Simulation summary

Nb substituting for Al in Al₃Sc (scandium trialuminide) in Pm-3m was studied in r2SCAN (remark: not checked against measurements), where its defect formation energy relative to the lowest-energy Nb site at the Al-rich limit where a native defect becomes spontaneous equals 2.92 eV, its defect formation energy relative to the lowest-energy Nb site at the Sc-rich limit where a native defect becomes spontaneous equals 0.00 eV and its formation energy above that of the most favorable Nb site, for chemical potentials at the middle of their allowed range equals 1.19 eV.